Computed values

We ran r²SCAN on Au<sub>3</sub>Pd<sub>2</sub>La<sub>2</sub> (C2/m, monoclinic) (ε<sub>biax</sub> = +0.75% in the (010) plane) and found that its d<sub>max</sub> from Au to its first coordination shell is 3.301 Å and its (010) out-of-plane strain is -0.963 %. We ran r²SCAN on InAuNi (Imma, orthorhombic) and found that its d<sub>max</sub> from Au to its first coordination shell is 3.322 Å. We ran HSE06+D3 on Au<sub>2</sub>CaGeS<sub>2</sub>Se<sub>2</sub> (C2, monoclinic) (ε<sub>biax</sub> = +1.2% in the (100) plane) and found that its d<sub>max</sub> from Au to its first coordination shell is 2.438 Å and its (100) out-of-plane strain is -1.695 %. We ran r²SCAN on Sn<sub>4</sub>Au<sub>2</sub>PdCo (C2/m, monoclinic) (ε<sub>biax</sub> = -1.6% in the (100) plane) and found that its d<sub>max</sub> from Au to its first coordination shell is 2.897 Å and its (100) out-of-plane strain is 1.400 %.